First-principles data

According to BEEF-vdW, the (1 0 0) facet of CoPt3 (#139) (5.7 Å film) (remark: doubtful: it includes the strain energy of another functional's geometry) has a surface energy of 2.0 J m-2. According to PET-OMAD-S (machine-learned potential), the (1 0 0) facet of Ti5Si (#65) (3.9 Å film) has a surface energy of 1.6 J m-2. According to MACE-MPA-0 (machine-learned potential), the (1 0 0) facet of Cu2Ru3O8 (#12) (14.1 Å film) has a surface energy of 0.3 J m-2. According to r2SCAN+SOC, the (100) surface of Sr2Sb2Te (I4/mmm) (8.6 Å film) (remark: doubtful: it includes the strain energy of another functional's geometry) has a surface energy of 0.4 J m-2. At the r2SCAN+rVV10 level, the (1 0 0) facet of Rh8In (#139) (8.1 Å film) (remark: doubtful: it includes the strain energy of another functional's geometry) shows a surface energy of 2.7 J m-2. According to DFT-PBEsol, the (1 0 0) facet of BaIrRhB2 (#119) (5.8 Å film) has a surface energy of 1.8 J m-2. According to DFT-r2SCAN, the (1 1 0) facet of FeCr2Se4 (#12) (10.2 Å film) (remark: doubtful: it includes the strain energy of another functional's geometry) has a surface energy of 0.6 J m-2. According to DFT-r2SCAN, the (0 1 0) facet of Ba3Zn2P4 (#12) (4.3 Å film) has a surface energy of 0.7 J m-2. At the DFT-HSE06 level, the (11-20) facet of Sc2SbS (#166) (9.5 Å film) (remark: doubtful: it includes the strain energy of another functional's geometry) shows a surface energy of 0.9 J m-2. According to DFT-HSE06, the (1 0 0) facet of SrFeRhAs2 (#119) (6.0 Å film) (remark: doubtful: it includes the strain energy of another functional's geometry) has a surface energy of 0.4 J m-2. At the MACE-MPA-0 (machine-learned potential) level, the (1 0 0) facet of Au3In5Sn (#44) (9.2 Å film) shows a surface energy of 0.5 J m-2. At the HSEsol level, the (0 0 1) facet of β-SrHN (11.1 Å film) (remark: doubtful: it includes the strain energy of another functional's geometry) shows a surface energy of 0.4 J m-2.